Calculations on chalcopyrite LiInTe2 (No. 122) with r²SCAN and r²SCAN+rVV10 yield an electronic permittivity of 6.43, an ionic permittivity of 2.61, a refractive index of 2.54, a birefringence of 0.081, a reflectance below the gap of 0.189 and an electronic polarisability of 20.1 Å³ per formula unit.
Calculations on CuBe2GaTe4 (I-42m) with r²SCAN with spin–orbit coupling (remark: The undoped crystal's own electrons and holes change the coefficient by 10 μV/K or more up to 10¹⁸ per cm³ at 900 K, and the second set's often at heavier doping and lower temperature too. Those values hang on the gap, and on giving electrons and holes the same relaxation time. r2SCAN usually makes a gap too narrow. HSE06 gives these bands a gap of 1.37 eV) yield a undoped conductivity over relaxation time (600 K) of 0.00051 ×10¹⁸ per Ω m s and a undoped conductivity over relaxation time (900 K) of 0.017 ×10¹⁸ per Ω m s.
Calculations on electrons in Sn3TeS8 (R-3m) with r²SCAN with spin–orbit coupling (remark: The undoped crystal's own electrons and holes change the coefficient by 10 μV/K or more up to 10¹⁸ per cm³ at 600 K and up to 10¹⁹ at 900 K, and the second set's often at heavier doping and lower temperature too. Those values hang on the gap, and on giving electrons and holes the same relaxation time. r2SCAN usually makes a gap too narrow. HSE06 gives these bands a gap of 0.96 eV) yield a Seebeck coefficient at 300 K (doping 1e+18 per cm³) of -451 μV/K, a Seebeck coefficient at 300 K (doping 1e+19 per cm³) of -257 μV/K, a Seebeck coefficient at 300 K (doping 1e+20 per cm³) of -94 μV/K and a Seebeck coefficient at 300 K (doping 1e+21 per cm³) of -23 μV/K.
With DFT (r2SCAN), we obtain for HfSn(PO4)2 (No. 12) (remark: has imaginary modes; without LO-TO splitting) a highest zone-center phonon frequency of 1189 cm⁻¹.
With r²SCAN+rVV10, we obtain for InSe (No. 58) (for T = 600 K) a median free path (heat carriers) of 24 nm, a median speed (heat carriers) of 1.8 km/s and a median lifetime (heat carriers) of 13 ps.
With DFT (r2SCAN), we obtain for Cu2TiS3 (Cmc21) a calculated non-polar reference's band gap of 0.16 eV.
Calculations on Lu3Ga5O12 (Ia-3d) with DFT (r2SCAN) yield a highest phonon frequency of 764 cm-1, a mean phonon frequency of 361 cm-1, a Debye temperature of the mean phonon frequency of 693 K, a widest phonon gap of 24 cm-1, a zero point energy of 67.2 meV/atom and an isochoric specific heat at 298 K of 0.356 J/(g K).
Calculations on Ca2ZnAsP (No. 36) with DFT (r2SCAN) yield a largest shear thickness coupling k2 of 8.3 %, a largest clamped film e31f of 0.90 C/m² and a largest harvesting figure of 5.4 GPa.